We ran r2SCAN+rVV10 with HSE06 band edges on a hexagonal CdS(11-20)/cubic ZnAl2S4(100) heterostructure and found that its valence offset (film less substrate) is -0.0952 eV and its conduction offset (film less substrate) is -1.32 eV.